Simulation summary

compound; case; theory; remark; solution energy (taking up monoclinic ZrO2 and giving off rutile TiO2) [eV per Zr]; change in the vacuum level difference across the slab relative to the undoped slab (surface closer to the dopants minus surface farther away) [eV]
a free-standing (110) film of 6 cation layers cut from rutile (P42/mnm) TiO2; 2×1 cell, bare, doped with 1 Zr for Ti per 38 Å² cell, dopants in the outermost cation layer; r²SCAN on r²SCAN+rVV10 geometries; not checked against measurements; 0.762; -0.33